According to r2SCAN+rVV10, GaGeBi2 [P-3m1] has an energy of formation of 0.1 eV per atom. At the r2SCAN level, Cu₃ZrO₄ [C2/m, no. 12] shows an energy of formation of -1.7 eV per atom. According to r2SCAN, NiAl₆ [P2/m, no. 10] (treated as non-magnetic) has an energy of formation of -0.2 eV per atom. According to r2SCAN+rVV10, La₂Te₃ [Pnma, no. 62] (treated as non-magnetic) has an energy of formation of -1.9 eV per atom. Measurements on La2Te3 (I-43d) find a formation enthalpy of -784.9 kJ/mol, or -1.627 eV/atom.